Simulation summary

* Sr₂Au₃Ge₅(130) (Ibam): DFT-r2SCAN E_surf 0.65 J/m2
* Zn₁₆PSe₁₅(041) (Cm): DFT-r2SCAN E_surf 0.39 J/m2
* Rh3Cu2Sb (P-3m1), (10-12) surface: r2SCAN+rVV10 E_surf 2.03 J/m2
* Sb₃Te₂(011̄8) (R3̄m): r2SCAN+rVV10 E_surf 0.40 J/m2
* chalcopyrite CdSnP₂(100): r2SCAN+rVV10 E_surf 0.85 J/m2
* Zr6Pd7Al16 (Fm-3m), (100) surface: DFT-r2SCAN E_surf 1.92 J/m2
* A-site-ordered perovskite CaCu₃Ru₄O₁₂(411): DFT-r2SCAN E_surf 1.56 J/m2
* L12 Cu₃Ag(221): RPBE E_surf 1.00 J/m2